Calculated properties

ordered Mg$_{0.5}$Zn$_{0.25}$Hg$_{0.25}$S$_{0.25}$Se$_{0.75}$ (space group Pm, No. 6), at 2 GPa
functional: HSEsol
calculated minimum vertical band gap: 1.831 eV

Ga1 Si1 V2 (space group P6$_3$/mmc, No. 194)
functional: DFT-LDA
DOS within ~0.2 eV of E$_F$: 0.875 states/eV per atom

Föppl-structure lithium peroxide, -1.5% biaxial strain in the (10-10) plane
functional: r2SCAN meta-GGA
remark: doubtful: two programs disagree under PBEsol
electron effective mass m*: 0.96 m_0

C1 O1 Te1 (space group R3m, No. 160), at 2 GPa
functional: HSE06+D3
lattice parameter along the a axis: 6.354 Å
c-axis lattice parameter: 6.084 Å
ρ$_{calc}$: 3.644 g cm⁻³
mean nearest-neighbour (NN) spacing: 1.411 Å
shortest O–X distance (X in the first shell): 1.157 Å
longest O–neighbour distance in the first coordination sphere: 1.157 Å

Ag2 Cd1 Se3 Sn1 Te1 (space group Cm, No. 8)
functional: r2SCAN meta-GGA
lattice parameter along the a axis: 8.732 Å
unit-cell parameter b: 8.585 Å
c-axis lattice parameter: 7.610 Å
ρ$_{calc}$: 5.728 g cm⁻³
mean nearest-neighbour (NN) spacing: 2.628 Å

As4 B1 In4 Sb1 (space group R3m, No. 160)
functional: r2SCAN meta-GGA
E$_f$: -0.04 eV/atom

Ni2 Pt1 Ta1 (space group P4/mmm, No. 123)
functional: EAM (force field)
Voigt–Reuss–Hill shear modulus: 58.36 GPa
Hill Young's modulus E$_H$: 159.3 GPa
C$_{11}$: 224.3 GPa
C$_{12}$: 170.9 GPa
C$_{13}$: 183.5 GPa
C$_{33}$: 251.4 GPa

WSn2S4Se2 (space group P1), Cm order
functional: PET-OMat-S (machine-learned potential)
remark: doubtful: it includes the strain energy of another functional's geometry
E − E(C2/m ordering): -8.932 meV atom⁻¹

C$_4$H$_4$TlI$_3$N$_2$ (space group P$\bar{1}$, No. 2)
functional: HSE06+D3(BJ)
calculated minimum vertical band gap: 2.890 eV
m$_h$* (harmonic average over directions): 2.629 m_0

cadmium metaborate (CdB$_2$O$_4$) (space group Cccm, No. 66)
functional: GGA-PBEsol
atomic volume: 9.4 Å³ per atom

Mn4Si7 (space group P-4c2), +1.6% uniaxial strain along [001]
functional: HSE06 hybrid DFT
remark: doubtful
m$_h$* (harmonic average over directions): 1.840 m_0

Al3 In4 P4 Sb3 (space group R3m, No. 160)
functional: PET-OMAD-S (machine-learned potential)
Voigt–Reuss–Hill shear modulus: 26.29 GPa
Hill Young's modulus E$_H$: 68.45 GPa
C$_{11}$: 96.58 GPa
C$_{12}$: 39.19 GPa
C$_{13}$: 34.16 GPa
C$_{33}$: 110.1 GPa